When the reaction O-[C3H9Si]* + MoO2Cl2 → O-MoOCl2(O[C3H9Si])* at a full inhibitor layer of (dimethylamino)trimethylsilane (bound by SiMe3(NMe2) + H* → SiC3H9* + C2H7N; 2.8 per nm²) on a-SiO2 slab with 4.1 surface OH per nm² (supercell area 1.45 nm², p_gas = 10 Pa) is calculated with transition-state theory on optB88-vdW//r2SCAN+rVV10 (remark: not checked against measurements; an unconfirmed saddle; one patch of a glass that a learned potential made; the product can fall back, so it assumes a further step that takes 1 s; the slab has a lower form; with estimated vibrations), the log10(r_net / s⁻¹) per site at 250 °C, competing reactions neglected is -11.0, the log10(r_net / s⁻¹) per site at 400 °C, competing reactions neglected is -11.6 and the log10(r_net / s⁻¹) per site at 550 °C, competing reactions neglected is -12.0.